Calculated properties

Y2InAlO6 (R3) by DFT-PBEsol → energy of mixing ΔE<sub>mix</sub> (reference states: Y<sub>3</sub>AlO<sub>6</sub> and In<sub>3</sub>AlO<sub>6</sub>, both in space group R3) -23.15 meV per atom
rhombohedral AlIn<sub>2</sub>YO<sub>6</sub> (#146) by DFT-PBE (remark: doubtful: it includes the strain energy of another functional's geometry) → energy of mixing ΔE<sub>mix</sub> (reference states: Y<sub>3</sub>AlO<sub>6</sub> and In<sub>3</sub>AlO<sub>6</sub>, both in space group R3) 8.884 meV per atom